| Formula | Symmetry | System | Theory | Calculated bandgap [eV] |
|---|---|---|---|---|
| Cs2F6Tc | P-3m1 | (11-20) surface, t_film = 9.3 Å | HSE06 | 0.00 |